DFT results

formula & symmetry & system & theory & remark & result \\
\hline
B20 CoSi & P213, cubic & Sb incorporated on the Co sublattice, 1 in 16 & SOGGA11 & - & substitution energy 5.69 eV \\
Li2O(001) surface & P42/mnm, tetragonal & 12.2 Å film & HISS & doubtful: it includes the strain energy of another functional's geometry & E_surf 1.29 J m-2 \\
GdCuO2 & - & film with its surfaces parallel to the (11-20) planes, about 7 Å thick (on the ordered crystal's own axes) & HISS & - & conduction band minimum below the vacuum level 1.30 eV \\
K4NaAt5(11-20) surface & R-3m, rhombohedral & 5.0 Å film & HSE06 hybrid DFT & - & mean nearest-neighbour (NN) spacing 3.378 Å; film thickness (nucleus to nucleus) 2.768 Å; separation of the closest pair of atoms 3.133 Å \\
MgYPdAu & - & film with its surfaces parallel to the (110) planes, about 12 Å thick & HSE06 hybrid DFT & - & workfunction 3.32 eV \\
GaSb & - & (100) film, about 14 Å thick, with Bi for the outermost Sb & HSE06 hybrid DFT & doubtful & workfunction 4.22 eV \\
MgPbSSe(11-20) surface & P-6m2, hexagonal & 6.0 Å film & SCAN & doubtful: it includes the strain energy of another functional's geometry & E_surf 0.58 J m-2 \\
Mo2WPt6Cu3 & Cmmm, orthorhombic & - & r2SCAN meta-GGA & - & theoretical density 16.80 g/cc; mean nearest-neighbour (NN) spacing 2.686 Å; lattice parameter a 3.915 Å; b-axis length 11.72 Å; cell length c 7.482 Å; average nearest-neighbor distance around W (CN = 12) 2.751 Å \\
IrGe4 & P3121, trigonal & Mo incorporated on the Ge sublattice (site 1 of 3), 1 in 24 & DFT (PBEsol) & - & mean density of states in a window of roughly ±0.4 eV centred on EF 0.294 states/eV per atom \\
CsScS2 & P63/mmc, hexagonal & - & r2SCAN+rVV10 & - & volume per atom 25.4 Å³/atom \\
In6ReSe7 & P1 & middle pair & r2SCAN+rVV10 & - & pairwise interaction energy ΔE_int (positive = repulsive) -0.266 eV \\
TaNb2CrN2 & P4/nmm, tetragonal & - & r2SCAN meta-GGA & - & mean density of states in a window of roughly ±0.4 eV centred on EF 0.486 states/eV per atom \\